DFT results

chlorinated monoclinic HfO₂(-111) with 2.3 terminal and 6.9 bridging Cl per nm², recoil ejection of O from the surface, kick 25° from the outward normal at a random open azimuth to the O atom with 3 O-Hf bonds to the surface, 2.20 Å below the highest atom, 1.31 nm² cell at 0 K; HSE06 on r2SCAN geometries (remark: not checked against measurements); frozen-atom removal energy (to take neutral O far away with every atom frozen): 8.88 eV